First-principles data

The etch step (*O)3Si(OH) + H2O(g) → (*O)2Si(OH)2 + *OH (H2O breaking the Si-O back bond, with a neighbouring group of the surface as the proton's relay) on α-cristobalite SiO2(101) with 4.9 single silanols per nm² (1.63 nm² cell) was studied in HSE06-D3(BJ)//r2SCAN+rVV10 (remark: not checked against measurements), where its reactant adsorption energy (negative if bound) equals -0.72 eV, its energy of reaction (infinitely separated reactants to product) equals 0.61 eV and its relative energy of the product at the best site found (separated reactants as zero) equals -0.05 eV.